{"formula": "Zn3PAs", "sg": "No. 67", "xc": "MACE-MPA-0 (machine-learned potential)", "remark": "without LO-TO splitting", "maximum zone-center phonon frequency (no LO-TO splitting) [1/cm]": 292}
{"formula": "3C-SiC", "case": "+2.4% axial strain in the [001] direction", "expt.": "unstrained SiC (3C, F-43m): band gap 2.4 eV (300 K)", "xc": "HSE06@PBE", "calculated band-gap energy [eV]": 2.1}
{"formula": "ZrSSe", "case": "isolated sheet", "xc": "DFT (PBE)", "mean distance to the closest neighbouring atom [angstrom]": 2.616, "thickness d from the bottommost to the topmost atom [angstrom]": 3.030, "unit-cell edge length a [angstrom]": 3.740, "Zr-site bond length averaged over the 6 nearest neighbours [angstrom]": 2.640}
{"formula": "Zr2Nb3C2N3", "sg": "No. 160", "xc": "PET-OMat-S (machine-learned potential)", "heat of formation [eV per atom]": -1.1}
{"formula": "Na2Bi2Fe2O7", "sg": "No. 164", "xc": "r2SCAN meta-GGA", "maximum local spin moment [μ_B]": 3.960}
{"formula": "In4GaP3Sb2", "sg": "R3m", "case": "-4.5% biaxial strain in the (11-20) plane", "xc": "DFT (PBEsol)", "unit-cell edge length a [angstrom]": 4.173, "unit-cell parameter c [angstrom]": 50.50, "density [g/cm3]": 5.437, "mean distance to the closest neighbouring atom [angstrom]": 2.515, "shortest In–X distance (X in the first shell) [angstrom]": 2.479, "longest In–neighbour distance in the first coordination sphere [angstrom]": 2.741}
{"formula": "ordered ZnSe0.4Te0.6", "sg": "No. 160", "case": "+1% (10-10) biaxial strain", "xc": "DFT (PBE)", "cell volume per atom [Å^3/atom]": 27}
{"formula": "SrGa2ZrO6", "sg": "No. 155", "xc": "HSE06@PBE", "calculated band-gap energy [eV]": 5.1}
{"formula": "Ca2AsCl", "sg": "P3m1", "case": "+1.5% biaxial strain in the (0001) plane", "xc": "PET-MAD-S 1.6 (machine-learned potential)", "cell volume per atom [Å^3/atom]": 31}
{"formula": "FeSi-type RuSi", "case": "+2.4% (001) biaxial strain", "xc": "DFT-LDA", "strain energy [meV atom⁻¹]": 13.66, "mean biaxial stress (tension positive) [GPa]": 6.999}
{"formula": "CaCdBr4", "sg": "No. 10", "case": "+1.5% axial strain in the [001] direction", "xc": "PBE+D3(BJ)", "unit-cell edge length a [angstrom]": 6.269, "lattice constant b [angstrom]": 4.082, "unit-cell parameter c [angstrom]": 7.177, "density [g/cm3]": 4.269, "mean distance to the closest neighbouring atom [angstrom]": 2.827, "shortest Ca–X distance (X in the first shell) [angstrom]": 2.879}
{"formula": "Ti4VCrC4", "sg": "No. 12", "case": "-2.4% (001) biaxial strain", "xc": "GFN1-xTB (tight binding)", "strain energy [meV atom⁻¹]": 12.46, "mean biaxial stress (tension positive) [GPa]": -8.801}